Computed values

Q: What does RS-DDH give for chalcopyrite CuGaTe2 (I-42d)?
A: The calculated direct gap E_g,dir is 1.035 eV.
As measured, it has a band gap of 1.2 eV (chalcopyrite, 300 K).

Q: What does hybrid DFT (HSE06) give for ordered In0.625Al0.375As (R3m) (cell parameters taken from In5Al3P8)?
A: The calculated direct gap E_g,dir is 1.528 eV.